Simulation summary

r2SCAN gives Nb4Ni5Si3 (space group P2_1/m, No. 11) a highest magnetic moment on any atom of 0.50 Bohr magnetons, a spontaneous magnetization of 0.24 T, an absolute spin polarisation at the Fermi level of 31 % and an energy gain of the FM state over the most stable alternative spin configuration of 8.2 meV per magnetic atom. r2SCAN+rVV10 gives Ga(HF2)F2 (space group Cc, No. 9) a computed smallest direct band-gap energy Eg,dir of 6.37 eV. r2SCAN gives Nb4Si3 (space group C2/c, No. 15) a mean atomic volume of 16 Å³/atom. HSE06 gives W10O3N15 (space group P3m1) a computed smallest direct band-gap energy Eg,dir of 0.96 eV, a ρ_calc of 11.99 g/cc and an energy relative to competing phases of 74 meV/atom.